DFT results

Br-covered Si(111) at 10.4 Br atoms/nm², starting from the clean (2×2) reconstruction with adatoms and rest atoms, surface unit cell of 1.53 nm²
functional: r2SCAN+rVV10
remark: a rebuilt layer, which a real surface needn't reach
mean Bader charge on the unmodified surface, lifted Si bonded to 1 added Br: 0.13 e
average Bader charge after modification on lifted surface Si bonded to 1 added Br: 0.76 e
mean Si–Si back-bond length before modification (intact bonds, lifted surface Si bonded to 1 added Br): 2.470 angstrom
average length of the intact Si–Si back bonds after surface modification, for a lifted surface Si bonded to 1 added Br: 2.498 angstrom

monoclinic zirconium oxide [P2_1/c], defect pair of a substitutional Ge impurity at the Zr site and a native O interstitial, charge +1, spin 1/2, about C1 symmetry, nucleus: Zr with 8 O at 2.07 to 2.83 Å, 2.21 Å from the atom with the most spin
functional: HSE06
remark: the isotropic part is numerically unsure by about 3 MHz; the isotropic part lacks core polarization
⁹¹Zr isotropic hyperfine coupling constant: -0.65 MHz

diffusion of Ru along the Σ3 (111) symmetric tilt grain boundary with a [1-10] tilt axis in bcc Mo
functional: PBEsol
remark: the same calculation in r2SCAN missed its lab check
Ru interstitial(cy) migration barrier along [1-10]: 1.45 eV
Ru interstitial(cy) migration barrier along [11-2]: 1.45 eV

zinc(II) oxide (ZnO), defect pair of a substitutional Ag impurity at the Zn site and a substitutional Mg impurity at the Zn site, charge +1, spin 1, about C1 symmetry, nucleus: O with 3 Zn at 1.96 to 2.01 Å and 1 Ag at 2.08 Å, 2.08 Å from the atom with the most spin
functional: DD-PBE0 on HSE06 geometries
Fermi contact hyperfine coupling a_iso of ¹⁷O: -12.3 MHz
A_dip(¹⁷O) (A∥ = A_iso + 2A_dip): -14.5 MHz
¹⁷O quadrupolar coupling constant CQ: -2.84 MHz
integrated spin magnetization in the atom's Voronoi volume: 0.209 electrons